DFT results

amorphous HfO2 surface with an OH density of 6.7 nm⁻², reaction Si2H6 → SiH3* + SiH3*, A = 1.19 nm² per cell
functional: ωB97M-V//r2SCAN+rVV10
remark: r2SCAN+rVV10 missed its lab check on barriers; one patch of a glass that a learned potential made; other bonds change too
activation barrier (from the adsorbed state): 0.88 eV
transition-state energy (relative to the separated reactants): 0.21 eV

TiN(111), with a full layer of NH in the places of the next N, reaction N-H* + HfCp(NMe2)3 → N-Hf(NMe2)3* + CpH (HfCp(NMe2)3 = (cyclopentadienyl)tris(dimethylamido)hafnium), 0.93 nm² cell
functional: RPBE//r2SCAN+rVV10
remark: r2SCAN+rVV10 missed its lab check on barriers; crowded by its periodic images
activation barrier (from the adsorbed state): 2.81 eV
transition-state energy (relative to the separated reactants): 3.50 eV

pristine W(110), reaction SiMe2(tBu)(NMe2) → SiMe2(tBu)* + NMe2* (SiMe2(tBu)(NMe2) = (tert-butyl)(dimethylamino)dimethylsilane), A = 1.13 nm² per cell
functional: RPBE//r2SCAN+rVV10
remark: r2SCAN+rVV10 missed its lab check on barriers
activation barrier (from the adsorbed state): 1.35 eV
transition-state energy (relative to the separated reactants): 2.15 eV

Si(110):H with one Si–H bond per top-layer atom, reaction Si-H* + Hf(MeCp)2Me(OMe) → Si-Hf(MeCp)2Me* + MeOH (Hf(MeCp)2Me(OMe) = methoxo(methyl)bis(methylcyclopentadienyl)hafnium), A = 1.25 nm² per cell
functional: rev-vdW-DF2//r2SCAN+rVV10
remark: r2SCAN+rVV10 missed its lab check on barriers; a lower path may exist; the saddle may be that of another motion
activation barrier (from the adsorbed state): 2.23 eV
transition-state energy (relative to the separated reactants): 1.66 eV

α-cristobalite SiO2(101) (Si-H coverage 4.9 nm⁻²), reaction Si-H* + Ru(PhEt)(Et-chd) → Si-Ru(Et-chd)(PhEt·H)* (Ru(PhEt)(Et-chd) = (1-ethyl-1,4-cyclohexadiene)(ethylbenzene)ruthenium), A = 1.63 nm² per cell
functional: optB88-vdW//r2SCAN+rVV10
remark: r2SCAN+rVV10 missed its lab check on barriers; a lower path may exist
activation barrier (from the adsorbed state): 1.61 eV
transition-state energy (relative to the separated reactants): 0.70 eV
largest barrier from a minimum on the path itself: 1.62 eV

1 ML H(fcc)/Ru(0001), reaction MoOCl4 → MoOCl3* + Cl*, A = 1.01 nm² per cell
functional: optB88-vdW//r2SCAN+rVV10
remark: r2SCAN+rVV10 missed its lab check on barriers; crowded by its periodic images; the adsorbed molecule is an ion; the saddle may be that of another motion
activation barrier (from the adsorbed state): 0.85 eV